Calculations on a (11-20) slab of AuBa2P (No. 166) (18.5-Å-thick slab) with r²SCAN yield an electron affinity χ of 2.63 eV. Calculations on a (010) slab of Zn2HgCd2S5 (No. 8) (4.0-Å-thick slab) with r2SCAN+D3(BJ)-ATM yield an electron affinity χ of 3.71 eV. Calculations on a nanosheet of Ga4TeSeS2 with GGA-PBEsol (remark: doubtful) yield an electron affinity χ of 4.06 eV. Calculations on the (010) surface of GaAl4AsSb4 (Imm2) (10.7 Å film) with r2SCAN+rVV10 yield an electron affinity χ of 4.17 eV. Calculations on a (010) slab of YCaO4 (No. 8) (7.5-Å-thick slab) with GGA-PBEsol yield an electron affinity χ of 5.01 eV. Calculations on the (11-20) surface of KMg2Cd2As3 (R-3m) (11.0 Å film) with SOGGA yield an electron affinity χ of 3.68 eV. With HSE06+D3, we obtain for a nanosheet of HfTeSe4 (No. 12) (2L) (remark: doubtful: the k-points may have missed a band edge, or a crossing of bands) an electron affinity χ of 4.44 eV. Experiment gives CuI (F-43m) an electron affinity of 3 eV. With r²SCAN, we obtain for a (110) slab of marshite (copper iodide) (10.5-Å-thick slab) an electron affinity χ of 2.79 eV. With WC, we obtain for phosphorus on the oxygen site (site 1 of 3) in a sheet of SnI2O6F2 (1 of 18 replaced) (remark: doubtful) an electron affinity χ of 5.06 eV. Calculations on a (11-20) slab of CdBeSSe (No. 156) (13.3-Å-thick slab) with GGA-PBEsol yield an electron affinity χ of 3.73 eV. Calculations on a (10-10) slab of AuCaSb (No. 186) (4.0-Å-thick slab) with HSE yield an electron affinity χ of 3.27 eV. Calculations on a (10-10) slab of AlIn5As6 (No. 157) (12.7-Å-thick slab) with r²SCAN yield an electron affinity χ of 4.00 eV. Calculations on a (100) slab of Cd2STe (No. 31) (6.5-Å-thick slab) with HSE yield an electron affinity χ of 3.62 eV. Calculations on a (001) slab of NbVO4 (No. 88) (7.6-Å-thick slab) with HSE yield an electron affinity χ of 4.18 eV. Calculations on a (100) slab of mixed-valence perovskite AuCsBr3 (11.5-Å-thick slab) with GGA-PBEsol yield an electron affinity χ of 5.41 eV. With HISS, we obtain for a (100) slab of Bi2SnBa2 (No. 36) (4.7-Å-thick slab) an electron affinity χ of 2.61 eV. Calculations on the (010) surface of Zn3SeTe2 (Cc) (18.8 Å film) with GAM yield an electron affinity χ of 3.69 eV. Calculations on a (010) slab of TiCuTlTe3 (No. 11) (3.9-Å-thick slab) with HSE yield an electron affinity χ of 4.05 eV. Calculations on a (010) slab of Cd2Cs2OSe2 (No. 12) (6.5-Å-thick slab) with HISS+SOC yield an electron affinity χ of 2.27 eV. Calculations on a (110) slab of AuLaSrGe (No. 216) (5.3-Å-thick slab) with WC yield an electron affinity χ of 2.05 eV. Calculations on a (11-20) slab of Pd2ZrO6 (No. 162) (7.6-Å-thick slab) with r²SCAN yield an electron affinity χ of 6.49 eV. Calculations on a (10-10) slab of IrNaRb2Br6 (No. 164) (12.7-Å-thick slab) with HSE yield an electron affinity χ of 2.52 eV. Calculations on a (100) slab of silver thioarsenate (Ag3AsS4) (No. 121) (5.6-Å-thick slab) with optPBE-vdW yield an electron affinity χ of 4.49 eV. Calculations on a nanosheet of zirconium trisulfide (ZrS3) (No. 11) (1 ML) with LDA yield an electron affinity χ of 4.99 eV. Calculations on a (100) slab of Ag2BaGeS4 (No. 23) (10.0-Å-thick slab) with PBEsol+D3(BJ) (remark: doubtful: a label or description may not fit the structure that was computed) yield an electron affinity χ of 4.12 eV. Calculations on the (11-20) surface of In4P3Sb (R3m) (10.7 Å film) with LDA yield an electron affinity χ of 4.37 eV. With rev-vdW-DF2, we obtain for the (001) surface of CdHfF6 (Fm-3m) (12.6 Å film) an electron affinity χ of 4.76 eV. With r²SCAN, we obtain for the (010) surface of Cd2Zn3S4Se (Imm2) (7.9 Å film) an electron affinity χ of 3.84 eV. With TASK, we obtain for a (001) slab of Li4SeO5 (No. 15) (15.5-Å-thick slab) an electron affinity χ of 1.13 eV. With rVV10, we obtain for a nanosheet of Mo3S2SeTe3 (No. 8) (2L) (remark: doubtful) an electron affinity χ of 4.78 eV. With LDA, we obtain for a (010) slab of CdSiN2 (No. 33) (13.3-Å-thick slab) an electron affinity χ of 4.40 eV. With r²SCAN, we obtain for a (010) slab of ZnCdTe2 (No. 26) (7.7-Å-thick slab) an electron affinity χ of 3.39 eV.